1. alpha-quartz SiO2 [P3_221, No. 154], vanadium substitutional on silicon, charge -1, spin 1, about C2 symmetry: HSE06 net spin magnetization summed over all O sites 0.17 electrons, net spin magnetization summed over all Si sites 0.02 electrons, net spin magnetization summed over all V sites 1.82 electrons